crystal  space group  theory  remark  net moment [μB per atom]
W3ReGa  P4/nmm  r2SCAN  -  0.00
Hf2Al2PbC3  R-3m  r2SCAN  -  0.00
tetragonal calcium fluosilicate  P4_2/mcm  r2SCAN  -  0.00
double perovskite La2MgSnO6  -  r²SCAN+U  -  0.00
Sc6Os6Ga17  Fm-3m  r2SCAN  -  0.00
hexagonal Th5Be4Ga2Si5 (thorium beryllium gallium silicide)  P-6m2  r2SCAN  -  0.00
cubic intermetallic LiTa3Os4  Im-3m  r2SCAN  -  0.00
tetragonal SnSi4 (tin silicide)  I4_1/a  r²SCAN+rVV10  -  0.00
orthorhombic KMg2BiTe (potassium magnesium bismuth telluride)  Pnma  HSE06+D3  -  0.00
monoclinic Li2CdGeO4  Pc  SCAN  -  0.00
tetragonal AlZr2Se2 (aluminum zirconium selenide)  I4/mmm  r²SCAN+rVV10  -  0.00
hexagonal La5Sn3C (lanthanum tin carbide)  P6_3/mcm  r2SCAN  -  0.10
tetragonal BaIr2P4 (barium iridium phosphide)  I4/mmm  r2SCAN  -  0.00
tetragonal VBO4  I-4  r²SCAN+rVV10  -  0.00
trigonal Hf6Pb4B3 (hafnium lead boride)  P-3m1  r2SCAN  -  0.00
monoclinic Cd6(SH)S5Cl  P2_1/m  HSE06+D3  -  0.00
KNaNi2Rh2AlSi3  P4mm  r2SCAN  -  0.00
rhombohedral potassium metaniobate  -  r²SCAN+rVV10  -  0.00
orthorhombic Hf6N2Po  P2_12_12  r2SCAN  -  0.00
Ir9Si5  P-3m1  r2SCAN  -  0.00
SrRh  I41/amd  r2SCAN  the magnetic order is undecided  0.14
monoclinic KBeSiH5  C2/m  r2SCAN  -  0.00
tetragonal Sr2LaAl3Sn2O12  I4_1/acd  r²SCAN+rVV10  -  0.00
rhombohedral tricalcium diphosphide  R-3c  r2SCAN  -  0.00
Al6ON5Cl  Cc  r²SCAN+rVV10  -  0.00
monoclinic LiMgZnAlS4  Pc  r2SCAN  -  0.00
monoclinic Cs2GaAsS  C2/m  HSE06+D3  -  0.00
triclinic W4Te11SeO48  P-1  r²SCANh  -  0.00
La6Sn2C  Fm-3m  r2SCAN  -  0.00
tetragonal CaGd2Mg2Si3O12  I4_1/acd  r2SCAN  the magnetic order is undecided  0.00
tetragonal intermetallic KTi2W3In2  P4/nmm  r²SCAN+rVV10  -  0.00
monoclinic FeGa7(BAs4O16)(AsO4)5  C2  r²SCAN+U  the magnetic order is undecided  0.09